Simulation summary

Experiment gives Nb (Im-3m) a shear modulus of 38 GPa (annealed), a Young's modulus of 104.9 GPa (bcc, polycrystal, 298 K), a Poisson's ratio of 0.38 (annealed), a C11 of 246 GPa (bcc) and a C12 of 135 GPa (single crystal, 300 K). Calculations on Nb (Im-3m) with PBE yield an isotropic shear modulus of 27.7 GPa, an isotropic Young's modulus of 78.8 GPa, an isotropic Poisson's ratio of 0.423, an elastic constant C11 of 246 GPa, an elastic constant C12 of 134 GPa and an elastic constant C13 of 134 GPa.

Calculations on cubanite (CuFe2S3) (Pnma) with BLYP yield an isotropic shear modulus of 24.6 GPa, an isotropic Young's modulus of 64.4 GPa, an isotropic Poisson's ratio of 0.309, an elastic constant C11 of 98.9 GPa, an elastic constant C12 of 35.3 GPa and an elastic constant C13 of 35.1 GPa.